crystal  case  functional  q_Hirshfeld(V) [e]  Hirshfeld atomic charge of the terminal H on the V centre [e]  charge per ethyl group (Hirshfeld) [e]  Hirshfeld spin population on the V atom  Hirshfeld spin population of the monatomic H ligand on the central V  Hirshfeld spin population on each ethyl ligand
gaseous VHEt3⁻  triplet, anion of: triethylhydridovanadium  ωB97X-D3(BJ)  0.24  -0.24  -0.34  1.93  0.00  0.02